Simulation summary

## ordered In0.75Al0.25As0.5P0.5 (No. 156)
r2SCAN results
ρ_calc: 4.717 g/cm3
average nearest-neighbor distance: 2.525 Å
a-axis lattice constant: 4.160 Å
cell parameter along the c axis: 13.70 Å
⟨d⟩ from the P site to its 4 NNs: 2.555 Å

## AuAs (No. 129), at the lattice parameters of InAs
r²SCAN+rVV10 results
remark: without LO-TO splitting
highest Γ-point phonon frequency: 168 1/cm

## Ba3NBi (No. 194)
r²SCAN+SOC results
calculated band gap Eg: 0.8 eV

## Cs2HfCl4Br2 (I4/mmm)
TM results
remark: doubtful
electron band mass: 1.64 m_0

## LiAuCa (No. 44), P = 6 GPa
LDA results
average DOS within approximately ±0.2 eV of the Fermi level: 0.463 states/eV per atom

## B5P3Sb2 (R3m)
SevenNet-0+D3(BJ) (machine-learned potential) results
volume: 14 A^3/atom

## CuRhMg4 (No. 97), [110]–[001] shear strain: +6.75%
PBEsol results
average DOS within approximately ±0.2 eV of the Fermi level: 0.272 states/eV per atom
E_strain: 9.599 meV atom⁻¹
shearing stress: 2.542 GPa

## In3TiSc2 (No. 123)
PBEsol+DMFT results
calculated band gap Eg: 0.0 eV